[HSE06-D3(BJ)//r2SCAN+rVV10] Si(100)-p(2×2) buckled-dimer surface, adsorbate-free, reaction Zr(NEtMe)4 → Zr(NEtMe)3* + NEtMe* (dissociative adsorption), 1.18 nm² cell (remark: crowded by its periodic images; its k-points omit Γ, so the gap may be too wide; the saddle covers only a later part of the step): computed gap between the highest occupied and lowest unoccupied levels of the thin slab at the transition state (surface states included) = 0.94 eV
[r2SCAN+rVV10] β-Si3N4(0001) with 6.0 NH2 and 6.0 NH per nm², reaction N-Zr(C5H5)(NH2)(NMe2)* + NH3 → N-Zr(C5H5)(NH2)2* + HNMe2 (co-reactant's ligand exchange; following N-H* + ZrCp(NMe2)3 → N-Zr(C5H5)(NMe2)2* + HNMe2 and then N-Zr(C5H5)(NMe2)2* + NH3 → N-Zr(C5H5)(NH2)(NMe2)* + HNMe2; the grafted Zr is bonded to one NH of the surface), 1.50 nm² cell: computed E_gap (thin slab, incl. surface states, before reaction) = 3.68 eV, computed gap between the highest occupied and lowest unoccupied levels of the thin slab at the transition state (surface states included) = 3.07 eV
[HSE06-D3(BJ)//r2SCAN+rVV10] H-covered Ge(111) with one adatom bound to each topmost Ge, etch step Cl2(g) → Cl (on a further Ge) + Cl (on the site's neighbour Ge), with the surface's Ge-Ge and Ge-Ge parted, and Ge-H formed (the first reaction of Cl2 near the Ge-Ge back bond of (*Ge)3GeH), 1.25 nm² cell (remark: its k-points omit Γ, so the gap may be too wide): computed electronic gap of the starting thin slab model, counting surface states = 1.82 eV, vacuum-referenced highest occupied eigenvalue of the slab prior to the step = -4.86 eV, vacuum-referenced lowest unoccupied eigenvalue of the slab prior to the step = -3.04 eV, computed post-reaction thin-slab bandgap (products adsorbed, surface states included) = 1.21 eV
[HSE06-D3(BJ)//r2SCAN+rVV10] (101) surface of α-cristobalite SiO2 with 4.9 Q³ silanols per nm², reaction O-Y(C5H5)2* + H2O → O-Y(C5H5)(OH)* + CpH (co-reactant's ligand exchange; following O-H* + YCp3 → O-Y(C5H5)2* + CpH; the grafted Y is bonded to one O and one OH of the surface), 1.63 nm² cell: computed E_gap (thin slab, incl. surface states, before reaction) = 4.67 eV, position of the slab's highest filled level on the vacuum scale prior to the reaction step = -6.02 eV, lowest unoccupied eigenvalue of the slab prior to the step (E_vac = 0) = -1.36 eV, computed gap between the highest occupied and lowest unoccupied levels of the thin slab at the transition state (surface states included) = 4.39 eV, computed E_LUMO − E_HOMO of the thin slab after the step (surface states counted, any volatile product removed) = 4.98 eV, ε_HOMO of the product slab relative to the vacuum level after removal of any volatile product = -6.67 eV
[r2SCAN+rVV10] H-terminated Si0.5Ge0.5(100)-(2×1) with one H per dimer atom, etch step (*Ge)2(*SiH)Ge• + Br2(g) → (*Ge)2(*SiH)GeBr + Br(g) (the dangling bond taking Br from Br2), 1.22 nm² cell (remark: its k-points omit Γ, so the gap may be too wide; one random arrangement of the alloy): computed electronic gap of the starting thin slab model, counting surface states = 0.89 eV
[HSE06-D3(BJ)//r2SCAN+rVV10] AlN(10-10), with one F on each top Al and one H on each top N, etch step *Al + *NH + HF(g) + NH3(g) → *Al-F + *NH-H + NH3(g) (HF splitting its H-F bond over Al and NH, with NH3 as the proton's relay), 0.93 nm² cell (remark: the product has a lower form): computed post-step slab gap (thin slab, incl. surface states, free of gaseous products) = 6.04 eV, position of the slab's highest occupied electronic level after the step and loss of any gaseous product (vacuum level set to zero) = -9.42 eV, E_LUMO of the reacted slab (E_vac = 0, any gas product removed) = -3.38 eV